Relaxed structures from a DFT study of Ti(OMe)4 adsorbed on bare monoclinic ZrO2(-111)

They can include metastable forms and reference structures, such as a clean host or a free molecule. Learned potentials proposed many of the starting structures, and made any amorphous part.

A slab (C4H12O76TiZr36), relaxed in r2SCAN+rVV10 with the first 36 atoms held:
129
Lattice="11.9703 0 0 -4.9808 11.1149 0 0 0 33" pbc="T T F"
O 8.003 3.232 5
O 2.352 6.937 5
O -3.298 10.642 5
O 10.682 0.442 5.446
O 5.032 4.147 5.446
O -0.619 7.852 5.446
O 4.436 0.532 5.537
O -1.214 4.237 5.537
O 5.106 7.942 5.537
O 8.232 0.659 5.926
Zr 9.528 2.347 5.899
O 2.582 4.364 5.926
Zr 3.877 6.052 5.899
O -3.069 8.069 5.926
Zr -1.773 9.757 5.899
O 1.8 2.027 6.142
O 8.12 5.732 6.142
O 2.47 9.437 6.142
Zr 3.832 2.599 6.155
Zr -1.819 6.304 6.155
Zr 4.501 10.009 6.155
Zr 6.307 0.128 6.431
Zr 0.589 0.353 6.428
Zr 0.657 3.833 6.431
Zr 6.909 4.058 6.428
Zr 6.976 7.538 6.431
Zr 1.258 7.763 6.428
O 5.876 2.143 6.948
O 0.226 5.848 6.948
O 6.546 9.553 6.948
O -0.562 2.257 7.149
O 5.758 5.962 7.149
O 0.108 9.667 7.149
O 8.593 3.098 7.498
O 2.943 6.803 7.498
O -2.708 10.508 7.498
O 3.767 2.961 8.145
O -1.877 6.652 8.129
O 4.442 10.351 8.137
O 6.693 0.204 8.513
O 1.052 3.912 8.518
O 7.352 7.627 8.507
O 0.249 0.308 8.734
O 6.559 4.012 8.739
O 0.916 7.708 8.738
Zr -0.095 5.766 9.049
Zr 6.208 9.476 9.045
Zr 5.528 2.076 9.057
O 4.254 0.465 9.202
O -1.39 4.176 9.225
O 4.917 7.882 9.238
Zr -0.273 2.289 9.286
Zr 6.043 5.998 9.311
Zr 0.394 9.692 9.284
Zr 8.616 3.609 9.505
Zr 2.965 7.289 9.535
Zr -2.68 11.023 9.51
O 9.731 1.718 9.575
O 4.091 5.424 9.615
O -1.566 9.137 9.584
Zr 8.447 0.129 9.743
Zr -2.853 7.542 9.732
Zr 2.816 3.825 9.803
O 1.783 1.899 10.103
O 8.103 5.6 10.062
O 2.458 9.28 10.086
O 7.297 1.984 10.285
O 1.648 5.679 10.311
O -4.012 9.388 10.289
O -1.097 6.681 10.626
O 4.56 2.912 10.68
O 5.251 10.378 10.664
O -0.29 2.704 11.318
O 6.058 6.488 11.335
O 0.415 10.174 11.314
O 8.912 3.632 11.642
O -2.4 11.02 11.629
O 3.243 7.332 11.745
O 8.104 0.061 11.834
O -3.181 7.467 11.843
O 2.498 3.764 11.939
Zr 1.428 1.839 12.389
Zr 7.68 2.062 12.357
Zr 7.739 5.538 12.358
Zr 2.109 9.242 12.375
Zr -3.603 9.481 12.363
Zr 1.977 5.778 12.451
O 0.025 5.213 12.647
Zr -1.173 6.986 12.605
Zr 5.181 10.767 12.631
O 0.245 0.175 12.719
Zr 4.542 3.202 12.74
O 6.556 3.847 12.652
O 0.848 7.571 12.678
O 5.773 1.488 12.899
Zr -1.214 3.548 12.874
O 6.442 8.983 12.906
Zr -0.534 10.902 12.908
Zr 5.181 7.361 12.968
O 9.538 1.662 13.286
O 4.025 5.349 13.282
O -1.762 9.077 13.294
O 3.993 9.256 13.342
O 3.295 1.629 13.356
O -2.346 5.45 13.376
O 0.338 2.724 13.812
O 6.749 6.409 13.803
O 1.011 10.047 13.822
O 1.944 5.572 14.693
O 4.572 3.594 14.972
O 4.477 7.09 15.132
Ti 3.772 5.345 15.185
H 0.341 6.711 15.297
H 0.117 4.931 15.375
C 0.816 5.753 15.535
H 5.389 1.807 15.573
C 4.703 2.571 15.947
H 4.693 8.951 15.951
H 3.733 2.107 16.141
C 5.03 7.928 16.133
H 6.121 7.88 16.08
H 1.13 5.77 16.579
H 5.105 2.986 16.874
O 3.564 5.182 16.965
H 4.694 7.601 17.119
C 3.397 4.832 18.304
H 2.899 3.861 18.388
H 4.367 4.771 18.806
H 2.788 5.582 18.819

A slab (C4H12O76TiZr36), relaxed in r2SCAN+rVV10 with the first 36 atoms held:
129
Lattice="11.9703 0 0 -4.9808 11.1149 0 0 0 33" pbc="T T F"
O 8.003 3.232 5
O 2.352 6.937 5
O -3.298 10.642 5
O 10.682 0.442 5.446
O 5.032 4.147 5.446
O -0.619 7.852 5.446
O 4.436 0.532 5.537
O -1.214 4.237 5.537
O 5.106 7.942 5.537
O 8.232 0.659 5.926
Zr 9.528 2.347 5.899
O 2.582 4.364 5.926
Zr 3.877 6.052 5.899
O -3.069 8.069 5.926
Zr -1.773 9.757 5.899
O 1.8 2.027 6.142
O 8.12 5.732 6.142
O 2.47 9.437 6.142
Zr 3.832 2.599 6.155
Zr -1.819 6.304 6.155
Zr 4.501 10.009 6.155
Zr 6.307 0.128 6.431
Zr 0.589 0.353 6.428
Zr 0.657 3.833 6.431
Zr 6.909 4.058 6.428
Zr 6.976 7.538 6.431
Zr 1.258 7.763 6.428
O 5.876 2.143 6.948
O 0.226 5.848 6.948
O 6.546 9.553 6.948
O -0.562 2.257 7.149
O 5.758 5.962 7.149
O 0.108 9.667 7.149
O 8.593 3.098 7.498
O 2.943 6.803 7.498
O -2.708 10.508 7.498
O 3.773 2.942 8.137
O -1.883 6.666 8.145
O 4.442 10.357 8.129
O 6.682 0.217 8.507
O 1.042 3.909 8.513
O 7.371 7.617 8.518
O 0.246 0.298 8.738
O 6.569 4.013 8.734
O 0.909 7.717 8.739
Zr 5.538 2.066 9.045
Zr 6.225 9.471 9.049
Zr -0.123 5.781 9.057
O 4.248 0.472 9.238
O -1.396 4.17 9.202
O 4.93 7.881 9.224
Zr -0.275 2.282 9.284
Zr 6.047 5.994 9.286
Zr 0.392 9.704 9.311
Zr 8.621 3.613 9.51
Zr 2.965 7.314 9.505
Zr -2.685 10.994 9.535
O 9.735 1.728 9.585
O 4.081 5.423 9.575
O -1.559 9.129 9.615
Zr 8.447 0.132 9.732
Zr 2.796 3.834 9.743
Zr -2.835 7.53 9.803
O 1.788 1.87 10.086
O 8.103 5.604 10.103
O 2.453 9.305 10.061
O 7.289 1.978 10.289
O 1.647 5.689 10.285
O -4.002 9.384 10.31
O 5.222 10.386 10.626
O 4.581 2.968 10.664
O -1.091 6.617 10.68
O -0.254 2.765 11.314
O 6.03 6.41 11.318
O 0.408 10.193 11.335
O 8.901 3.61 11.629
O 3.261 7.337 11.642
O -2.407 11.037 11.745
O 8.12 0.057 11.843
O 2.454 3.766 11.834
O -3.153 7.47 11.939
Zr 1.44 1.832 12.375
Zr 7.698 2.071 12.363
Zr 7.748 5.545 12.389
Zr 2.03 5.767 12.357
Zr 2.089 9.243 12.358
Zr -3.673 9.484 12.451
Zr 4.512 3.357 12.631
O 6.345 8.918 12.648
Zr 5.147 10.691 12.605
O 0.178 0.162 12.676
O 6.565 3.881 12.719
Zr -1.109 6.907 12.74
O 0.905 7.552 12.652
O 5.772 1.574 12.906
Zr -1.204 3.493 12.908
O 0.123 5.194 12.9
Zr 5.106 7.253 12.874
Zr -0.469 11.067 12.968
O 9.539 1.667 13.293
O 3.324 1.846 13.342
O 3.888 5.367 13.286
O -1.626 9.055 13.282
O -2.355 5.334 13.356
O 3.974 9.155 13.375
O 0.341 2.637 13.821
O 6.658 6.43 13.812
O 1.099 10.114 13.803
O -3.706 9.283 14.692
O -1.081 7.3 14.973
O -1.17 10.795 15.132
Ti -1.878 9.051 15.185
H 6.667 10.431 15.294
H 6.434 8.652 15.376
C 7.137 9.471 15.534
H -0.265 5.513 15.577
C -0.955 6.277 15.948
H 4.043 1.539 15.953
C 4.373 0.513 16.132
H 5.464 0.457 16.076
H -1.926 5.811 16.136
H 7.451 9.49 16.578
H -0.558 6.691 16.878
O -2.088 8.892 16.965
H 4.037 0.187 17.119
C -2.258 8.554 18.307
H -2.783 7.598 18.398
H -1.287 8.468 18.805
H -2.842 9.324 18.82

A slab (C4H12O76TiZr36), relaxed in r2SCAN+rVV10 with the first 36 atoms held:
129
Lattice="11.9703 0 0 -4.9808 11.1149 0 0 0 33" pbc="T T F"
O 8.003 3.232 5
O 2.352 6.937 5
O -3.298 10.642 5
O 10.682 0.442 5.446
O 5.032 4.147 5.446
O -0.619 7.852 5.446
O 4.436 0.532 5.537
O -1.214 4.237 5.537
O 5.106 7.942 5.537
O 8.232 0.659 5.926
Zr 9.528 2.347 5.899
O 2.582 4.364 5.926
Zr 3.877 6.052 5.899
O -3.069 8.069 5.926
Zr -1.773 9.757 5.899
O 1.8 2.027 6.142
O 8.12 5.732 6.142
O 2.47 9.437 6.142
Zr 3.832 2.599 6.155
Zr -1.819 6.304 6.155
Zr 4.501 10.009 6.155
Zr 6.307 0.128 6.431
Zr 0.589 0.353 6.428
Zr 0.657 3.833 6.431
Zr 6.909 4.058 6.428
Zr 6.976 7.538 6.431
Zr 1.258 7.763 6.428
O 5.876 2.143 6.948
O 0.226 5.848 6.948
O 6.546 9.553 6.948
O -0.562 2.257 7.149
O 5.758 5.962 7.149
O 0.108 9.667 7.149
O 8.593 3.098 7.498
O 2.943 6.803 7.498
O -2.708 10.508 7.498
O 3.768 2.962 8.134
O -1.883 6.65 8.146
O 4.451 10.359 8.138
O 6.692 0.203 8.503
O 1.034 3.905 8.522
O 7.374 7.631 8.514
O 0.252 0.312 8.741
O 6.561 4.009 8.732
O 0.91 7.718 8.731
Zr 5.53 2.063 9.037
Zr -0.117 5.788 9.086
Zr 6.224 9.468 9.05
O 4.248 0.473 9.194
O 4.913 7.892 9.184
Zr -0.279 2.291 9.32
O -1.392 4.161 9.271
Zr 6.049 6.009 9.268
Zr 0.391 9.698 9.288
Zr 8.609 3.592 9.495
Zr 2.958 7.302 9.515
Zr -2.686 11.021 9.509
O 9.724 1.71 9.57
O 4.106 5.433 9.609
O -1.563 9.149 9.605
Zr 8.451 0.114 9.741
Zr 2.793 3.856 9.755
Zr -2.818 7.534 9.799
O 1.784 1.903 10.108
O 8.1 5.588 10.075
O 2.444 9.292 10.072
O 7.276 1.951 10.279
O 1.659 5.689 10.283
O -3.998 9.409 10.312
O 4.558 2.931 10.652
O -1.083 6.656 10.686
O 5.261 10.37 10.675
O 6.111 6.615 11.258
O 0.413 10.224 11.315
O -0.294 2.627 11.395
O 8.87 3.559 11.609
O 3.264 7.36 11.676
O -2.41 11.085 11.664
O 8.113 0.027 11.843
O 2.463 3.767 11.86
O -3.164 7.514 11.897
Zr 7.708 5.558 12.312
Zr 1.475 1.846 12.365
Zr 7.639 2.011 12.351
Zr 2.099 5.775 12.445
Zr 2.098 9.231 12.356
Zr -3.601 9.509 12.398
Zr 4.527 3.304 12.618
O 6.554 3.857 12.611
O 0.884 7.557 12.573
Zr 5.192 10.714 12.652
O 0.25 0.234 12.835
O 0.069 5.139 12.837
Zr -1.134 7.011 12.792
O 5.763 1.525 12.93
Zr -1.411 3.513 12.862
Zr 5.157 7.295 12.866
O 6.445 8.99 12.879
Zr -0.518 10.948 12.926
O 4.111 5.342 13.063
O -2.405 5.402 13.131
O 9.525 1.639 13.264
O -1.751 9.137 13.333
O 3.317 1.754 13.372
O 3.99 9.175 13.362
O 6.668 6.394 13.778
O 1.013 10.046 13.81
O 0.591 2.979 13.929
O 1.998 5.622 14.614
Ti 0.353 4.608 14.89
O -0.613 6.453 14.89
O -1.465 3.823 15.01
H 0.592 8.067 15.422
H 9.169 5.334 15.503
H 3.886 5.612 15.453
H 3.045 7.188 15.465
H 8.555 3.666 15.643
C 2.92 6.105 15.582
C 9.428 4.312 15.785
C -0.205 7.438 15.833
H -1.053 8.084 16.08
O 0.706 4.281 16.635
H 2.533 5.903 16.582
H 9.709 4.287 16.842
H 0.147 6.958 16.751
H -0.304 2.553 17.13
C 0.479 3.214 17.518
H 1.397 2.63 17.643
H 0.176 3.599 18.496
